Computed values

Compound & Space group & Case & Functional & Remark & Lowest stable charge [e] \\
\hline
cubic scandium(III) oxide & Ia-3, No. 206 & Mo-for-Sc substitution (Mo_Sc), on the 8a site with 6 O neighbours at a mean 2.12 Å & r2SCAN with HSE06 band edges & a charge may not be stable & -2 \\
monoclinic hafnium dioxide & P21/c, No. 14 & Ir-for-Hf substitution (Ir_Hf) & r2SCAN with HSE06 band edges & - & -5 \\